Simulation summary

Ag₂Au₉In (#123) | r²SCAN | energy of formation: -0.08 eV per atom
PaOTe (#129) | r2SCAN+rVV10 | absorption of a small sphere in water (400 to 700 nm): 11 μm²/μm³ | absorption of a small sphere in water (700 to 1350 nm): 5.8 μm²/μm³
Ga2SiTe (I-42d) | r2SCAN+rVV10 | bulk modulus: 59 GPa
Ba₄AuAsO (#63) | r2SCAN+rVV10 | quadrupole coupling size (O): 2.40 MHz | highest NQR line (O): 0.719 MHz
TaFeB (P-62m) | r²SCAN | states at the Fermi level per eV per atom of its element (Ta 5d): 0.44 | states at the Fermi level per eV per atom of its element (Fe 3d): 0.55 | states at the Fermi level per eV per atom of its element (B 2p): 0.13
Sc4C2BiSb (P-6m2) | r²SCAN | colour CIELAB (L*): 76 | colour CIELAB (a*): -1 | colour CIELAB (b*): 3 | colour CIELAB (C*): 3
GaBi (#69) | r2SCAN+rVV10 | unscreened plasma energy of free electrons: 8.79 eV | least unscreened plasma energy over polarisations: 7.24 eV | lowest plasmon: 13.71 eV | plasmonic quality −ε1/ε2 at 633 nm: 1.1 | sunlight absorbed by an opaque piece: 17 % | daylight through a 10 nm film: 12 %
cubic Na₃AlH₆ | r²SCAN | gap slope with pressure: 122 meV/GPa | calculated gap slope with log volume: -3.98 eV | hydrostatic bulk modulus: 32.6 GPa